{"compound": "monoclinic TaPd₂Se₃", "space_group": "P2₁/m", "method": "r2SCAN+rVV10", "DOS(E_F) [per eV per atom]": 0.42}
{"compound": "monoclinic VAl₁₃", "space_group": "C2/m", "method": "DFT-r2SCAN", "DOS(E_F) [per eV per atom]": 0.38}
{"compound": "Pd5GaP", "space_group": "P4/mmm", "method": "DFT-r2SCAN", "DOS(E_F) [per eV per atom]": 0.12}
{"compound": "rhombohedral GdNi₁₂B₆", "space_group": "R3̄m", "method": "DFT-r2SCAN", "DOS(E_F) [per eV per atom]": 0.47}
{"compound": "tetragonal La₄ZnAl₃", "space_group": "P4/mmm", "method": "DFT-r2SCAN", "DOS(E_F) [per eV per atom]": 0.70}
{"compound": "tetragonal ScPd₂Ag", "space_group": "P4/mmm", "method": "DFT-r2SCAN", "DOS(E_F) [per eV per atom]": 0.21}
{"compound": "SrCaAg", "space_group": "Pnma", "method": "DFT-r2SCAN", "DOS(E_F) [per eV per atom]": 0.73}
{"compound": "trigonal Hf₃VGa₂N₂", "space_group": "P3m1", "method": "DFT-r2SCAN", "DOS(E_F) [per eV per atom]": 0.28}
{"compound": "tetragonal Rh₂ZnGa", "space_group": "P4/mmm", "method": "DFT-r2SCAN", "DOS(E_F) [per eV per atom]": 0.27}
{"compound": "orthorhombic Mg₃InAl", "space_group": "Pnma", "method": "DFT-r2SCAN", "DOS(E_F) [per eV per atom]": 0.36}
{"compound": "Ac2Mg6Si3", "space_group": "P-62m", "method": "DFT-r2SCAN", "DOS(E_F) [per eV per atom]": 0.12}
{"compound": "orthorhombic MoRu₃", "space_group": "Pmmn", "method": "DFT-r2SCAN", "DOS(E_F) [per eV per atom]": 0.87}
{"compound": "tetragonal YCo₂Rh₂B₄", "space_group": "P4₂mc", "method": "DFT-r2SCAN", "DOS(E_F) [per eV per atom]": 0.29}
{"compound": "Ca2PtSn", "space_group": "P21/m", "method": "DFT-r2SCAN", "DOS(E_F) [per eV per atom]": 0.36}
{"compound": "orthorhombic Zr₃NiSi₂", "space_group": "Pnma", "method": "DFT-r2SCAN", "DOS(E_F) [per eV per atom]": 0.65}
{"compound": "cubic CaTi₂Al₂₀", "space_group": "Fd3̄m", "method": "DFT-r2SCAN", "DOS(E_F) [per eV per atom]": 0.30}